Compound, Symmetry, System, Method, Remark, Metastable transition level above valence band (+6/+5) [eV], Metastable transition level above valence band (+5/+4) [eV]
monoclinic HfO₂, "P2₁/c, no. 14", F–S complex (F_{O}–S_{O}), DFT (r2SCAN), F_O–S_O(+5) may not be converged; a level of F_O–S_O may be missing, -0.37, 0.96